DFT results

Crystal  Space group  Case  Method  Remark  Result
Ta_W+V_S defect complex in free-standing 2H-WS<sub>2</sub> single layer  -  -  dielectric-dependent range-separated hybrid r²SCAN  such values missed their lab check  trap level E<sub>t</sub> − E<sub>v</sub> (0/-) 0.97 eV; trap depth E<sub>c</sub> − E<sub>t</sub> (0/-) 1.96 eV; ε(0/-1) − E<sub>vac</sub> -5.46 eV
atomic H adsorbed on Rh(111) precovered with 13.9 H per nm²  -  1.01 nm² cell  rev-vdW-DF2  this method missed its lab check on clean surfaces  reaction energy of formation from gaseous H<sub>2</sub> -0.47 eV; change in adsorbate binding energy from the clean surface (positive = weakened, negative = strengthened) 0.05 eV
p(2×1)-O/Mo(110) (0.5 ML, threefold hollow)  -  O atom (bonded to C and Hf; one of 2 alike) of intact adsorbed Hf(OMe)4, adsorbed at an areal density of 0.89/nm²  r²SCAN on r²SCAN+rVV10 geometries  the hole is probably overscreened in this small cell  q<sub>Bader</sub>(O) with the core hole (hole charge included) -0.70 e; adsorbate's uptake of Bader electrons in response to core ionisation (overstates the charge transfer) 0.36
β-Si3N4(0001) with 6.0 OH and 6.0 NH per nm²  -  reaction O-H* + SiMe2(NMe2)2 → O-SiMe2(NMe2)* + HNMe2 (SiMe2(NMe2)2 = bis(dimethylamino)dimethylsilane), 1.50 nm² cell, gas at 10 Pa  transition-state theory on ωB97M-V//r²SCAN+rVV10  not checked against measurements; the slab has a lower form  k<sub>B</sub> T² d ln k<sub>des</sub>/dT for the gaseous product at 250 °C 0.71 eV; log10 of the desorption rate constant of the gaseous product in s⁻¹ at 250 °C 9.7
amorphous Al<sub>2</sub>O<sub>3</sub>/amorphous SiO<sub>2</sub> heterostructure  -  Si atom (bonded to 3 O at 1.61 to 1.72 Å; 1.4 Å from the defect's centre; 6.5 Å into the amorphous SiO2 from the interface) at an O vacancy (charge 0; 5.9 Å into the amorphous SiO2 from the interface) in a stack  r²SCAN ΔSCF on HSE06 geometries  atoms' shifts narrowly missed their lab check; one small model of the interface; the frozen core made Si's shifts 12% too large in test molecules  Si 2p BE shift vs. the same atom without the defect -0.97 eV
bixbyite In2O3  Ia-3  Mo on In's site, C2-symmetric In site, charge +3, no free-carrier scattering, 1e20 defects/cm³  r²SCAN + T-matrix and Boltzmann transport  this method missed its lab check on dopants that give free carriers; the defect's scattering is probably a little low  average rate of phonon scattering by defects at 0.5 THz 0.077 ns⁻¹; average rate of phonon scattering by defects at 1 THz 1.1 ns⁻¹; average rate of phonon scattering by defects at 1.5 THz 5.6 ns⁻¹; average rate of phonon scattering by defects at 2 THz 20 ns⁻¹; average rate of phonon scattering by defects at 3 THz 110 ns⁻¹; average rate of phonon scattering by defects at 4 THz 110 ns⁻¹
Ba<sub>2</sub>Pd  Pnma  r²SCAN meta-GGA geometry, axes labelled c, a, b from longest to shortest  r²SCAN + Boltzmann transport with a constant mean free path  not checked against measurements  orbital contribution to the transverse MR ratio (3-axis avg., B·λ = 100 T·nm) 2.9 %; orbital contribution to the transverse MR ratio (3-axis avg., B·λ = 1000 T·nm) 65 %; orbital LMR at B × MFP = 100 T nm (mean of three axes) 1.3 %; orbital LMR at B × MFP = 1000 T nm (mean of three axes) 24 %
reaction [Ga(NH<sub>3</sub>)<sub>2</sub>(H<sub>2</sub>O)<sub>4</sub>]³⁺ + NH<sub>3</sub> ⇌ [Ga(NH<sub>3</sub>)<sub>3</sub>(H<sub>2</sub>O)<sub>3</sub>]³⁺ + H<sub>2</sub>O in aqueous solution  -  -  ωB97M-V/C-PCM//B3LYP-D4 with no outer waters  the same calculation in ωB97M-V/SMD missed its lab check  decadic logarithm of the complexation constant at 25 °C 6.4
formation of TiCpCl2* + AlCl₄* from TiCpCl3* + AlCl₃* on the Al-terminated Al₃Ti(110) slab  -  -  RPBE//rev-vdW-DF2  a lower path, on which other bonds change too, may exist  ΔE‡ from the separately adsorbed reactants 1.07 eV
gas-phase reaction P(NEt2)3 → P(NEt2)2 + NEt2  -  -  a collision-limit estimate on r²SCAN-D4//PBE0-D3(BJ)  not checked against measurements  log10 of an upper bound on the high-pressure rate constant in s⁻¹ at 200 °C -5.2; log10 of an upper bound on the high-pressure rate constant in s⁻¹ at 300 °C -0.5; log10 of an upper bound on the high-pressure rate constant in s⁻¹ at 400 °C 2.7
hexagonal gallium mononitride  -  Ga<sub>N</sub>, total magnetic moment 2 μB for q = 0 and 1 μB for q = -1  DD-r²SCAN  such values missed their lab check  E(q = 0, R<sub>eq</sub> of q = -1) − E(q = 0, R<sub>eq</sub> of q = 0) 0.55 eV; electron–phonon coupling strength (Huang–Rhys factor) in charge state 0, from the geometry of charge state -1 14; 1D effective phonon energy ħΩ, charge 0, 0/-1 CCD 33 meV; E(q = -1, R<sub>eq</sub> of q = 0) − E(q = -1, R<sub>eq</sub> of q = -1) 0.54 eV; electron–phonon coupling strength (Huang–Rhys factor) in charge state -1, from the geometry of charge state 0 14; 1D effective phonon energy ħΩ, charge -1, 0/-1 CCD 33 meV
SiMe3Cl adsorbed on a free monolayer of WSe2  -  0.66 intact molecules per nm²  r²SCAN+rVV10  -  deformation energy of the surface 0.00 eV; distortion energy of the adsorbate, E<sub>dist</sub>,ads 0.00 eV; interaction energy between the deformed adsorbate and the deformed surface -0.37 eV; adsorption energy contribution from nonlocal vdW correlation -0.29 eV
dissociation of adsorbed SiH<sub>2</sub>Cl<sub>2</sub> into SiHCl<sub>2</sub>* and H* on Si-terminated t-WSi<sub>2</sub>(112) (tetragonal)  -  -  harmonic transition-state theory on rev-vdW-DF2  this method missed its lab check on barriers  log10 of the forward rate coefficient in s⁻¹ at 200 °C 10.0; log10 of the forward rate coefficient in s⁻¹ at 300 °C 10.3; log10 of the forward rate coefficient in s⁻¹ at 400 °C 10.5; log10 of the reverse rate constant in s⁻¹ at 300 °C, per site at unit coverages 0.0; log10 of the reaction probability per incident gas molecule at 300 °C -2.4
cobalt-containing Σ = 3 (111)[1-10] symmetrical tilt (coherent twin) boundary in face-centred cubic Cu  -  solute in place of Cu, solute density per area 6.02 nm⁻²  r²SCAN + Landauer transport  this method missed its lab check on pure metals' clean boundaries; the solute hardly binds there; the solute's site lies off the boundary plane; the functionals differ widely on the added resistance; what a magnetic solute adds depends strongly on the functional; may not be converged  excess specific resistance relative to the clean boundary 0.0695 fΩ m²; RA 0.0947 fΩ m²; average reflection probability R 9.56 %; G/A (Landauer) 1.010 ×10¹⁵ S/m²
gaseous Se(vinyl)⁺  -  singlet, rearranged, cation of: vinylselenium  PBE0-D3(BJ)//ωB97X-D3(BJ)  a ground state's spin is unsure  E(triplet) − E(singlet) 0.12 eV
gas-phase dissociative ionization e⁻ + NEtMe2 → (CH3)2NCHCH3⁺ + H + 2 e⁻  -  parent molecule: ethyldimethylamine  PBE0-D3(BJ)//ωB97X-D3(BJ)  -  thermochemical onset at 0 K 8.85 eV